| Formula | Space group | System | Theory | Remark | Result |
|---|---|---|---|---|---|
| orthorhombic LiSi2N3 | #36 | vacant Li site | r2SCAN with HSE06 band edges | further charges may be stable | unpaired electron count at charge 0 1; unpaired electron count at charge -1 0.00 |
| alpha-Bi2O2(SeO3) | - | vacant Bi site, crystallographic site 4c, frac. coords. [0.38, 0.25, 0.47] | r2SCAN+rVV10 with HSE06 band edges | further charges may be stable | unpaired electron count at charge +1 2; unpaired electron count at charge 0 1; unpaired electron count at charge -3 0.00 |
| rhombohedral ordered Mg0.5Hg0.5O | #166 | F on the O site | r2SCAN with HSE06 band edges | - | unpaired electron count at charge +1 0.00; unpaired electron count at charge 0 1; unpaired electron count at charge -1 0.00 |
| stannite copper magnesium tin sulfide | - | vacant Sn site | r2SCAN with HSE06 band edges | - | unpaired electron count at charge +2 0.00; unpaired electron count at charge +1 1; unpaired electron count at charge -2 2 |
| m-lanthanum orthovanadate | - | F on the O site, 4e site (0.39, 0.22, 0.12) | r2SCAN with HSE06 band edges | further charges may be stable | unpaired electron count at charge +1 0.00; unpaired electron count at charge 0 1 |
| Pb2ZrTiO6 | R3m | interstitial Fe | r2SCAN with HSE06 band edges | further charges may be stable | unpaired electron count at charge +4 4; unpaired electron count at charge +3 3 |
| orthorhombic Ta2Ni3S8 | #55 | native Ni interstitial | r2SCAN with HSE06 band edges | further charges may be stable | unpaired electron count at charge +1 1 |
| monoclinic La2Ti2O7 (lanthanum dititanate) | #4 | vacant O site, 2a site at (0.4, 0.76, 0.06) | r2SCAN with HSE06 band edges | further charges may be stable | unpaired electron count at charge +2 0.00; unpaired electron count at charge +1 1; unpaired electron count at charge 0 0.00 |
| Y3IrO6 | R-3 | O vacancy, site 18f at 0.04 0.21 0.4 | r2SCAN with HSE06 band edges | further charges may be stable | unpaired electron count at charge +1 1; unpaired electron count at charge 0 0.00 |
| tetragonal SrAu2S2 | #141 | native Au interstitial | r2SCAN+rVV10 with HSE06 band edges | - | unpaired electron count at charge +1 0.00; unpaired electron count at charge 0 1; unpaired electron count at charge -1 0.00; unpaired electron count at charge -2 1; unpaired electron count at charge -3 0.00 |
| Ba2CaTeO6 | Fm-3m | Li on Ca's site | r2SCAN with HSE06 band edges | further charges may be stable | unpaired electron count at charge 0 1; unpaired electron count at charge -1 0.00 |
| tetragonal AlPS4 (aluminium thiophosphate) | #112 | Be on the Al site | r2SCAN+rVV10 with HSE06 band edges | further charges may be stable | unpaired electron count at charge 0 1; unpaired electron count at charge -1 0.00 |
| orthorhombic ordered Mg0.5Cd0.5Te | #26 | Li on the Cd site | r2SCAN+rVV10 with HSE06 band edges | further charges may be stable | unpaired electron count at charge 0 1; unpaired electron count at charge -1 0.00 |
| Cu2ZnSnSe4 | I-42m | Sb on Sn's site | r2SCAN with HSE06 band edges | - | unpaired electron count at charge +1 0.00; unpaired electron count at charge 0 1 |
| monoclinic ordered Sc0.25Ga0.75N | #8 | antisite Ga on the Sc sublattice | r2SCAN with HSE06 band edges | Its formation energy is below zero at every Fermi level, so either the crystal takes up this defect in bulk, or a competing phase that would limit it isn't listed | unpaired electron count at charge +1 1; unpaired electron count at charge 0 0.00 |
| sulvanite-type copper vanadium telluride | - | antisite vanadium on the Cu sublattice | r2SCAN+rVV10 with HSE06 band edges | - | unpaired electron count at charge +1 3; unpaired electron count at charge 0 4; unpaired electron count at charge -2 2 |
| YBO2Se | Cmc21 | Y vacancy | r2SCAN with HSE06 band edges | - | unpaired electron count at charge +1 0.00; unpaired electron count at charge -2 1; unpaired electron count at charge -3 0.00 |
| monoclinic Sr9Cu2Zn4O14 | #12 | F on the O site, Wyckoff position 4i (0.08, 0, 0.59) | r2SCAN with HSE06 band edges | - | unpaired electron count at charge +1 0.00; unpaired electron count at charge 0 1; unpaired electron count at charge -1 0.00 |
| hexagonal ordered W0.75Mo0.25Se2 | #187 | vacant Se site, Wyckoff site 2h, x = 1/3, y = 2/3, z = 0.44 | r2SCAN+rVV10 with HSE06 band edges | - | unpaired electron count at charge 0 0.00; unpaired electron count at charge -1 1 |
| Gd2S3-type yttrium(III) oxide | #62 | Zr on the Y site, crystallographic site 4c, frac. coords. [0.26, 0.25, 0.95] | r2SCAN with HSE06 band edges | further charges may be stable | unpaired electron count at charge +1 0.00; unpaired electron count at charge 0 1 |
| trigonal SrBi2O6 | #162 | antisite Sr on the Bi sublattice | r2SCAN with HSE06 band edges | further charges may be stable | unpaired electron count at charge +3 0.00; unpaired electron count at charge +2 1; unpaired electron count at charge +1 0.00; unpaired electron count at charge -2 1; unpaired electron count at charge -3 0.00 |
| tetragonal ordered Mg0.25Zn0.75Se | #121 | vacant Mg site | r2SCAN with HSE06 band edges | further charges may be stable | unpaired electron count at charge +2 0.00; unpaired electron count at charge -1 1; unpaired electron count at charge -2 0.00 |
| Ba2CaC6O6N6 | R-3 | N vacancy | r2SCAN with HSE06 band edges | further charges may be stable | unpaired electron count at charge +1 0.00; unpaired electron count at charge 0 1; unpaired electron count at charge -1 0.00 |
| orthorhombic Cu3PSe2S2 | #31 | native Cu interstitial | r2SCAN with HSE06 band edges | - | unpaired electron count at charge +1 0.00; unpaired electron count at charge 0 1; unpaired electron count at charge -1 0.00 |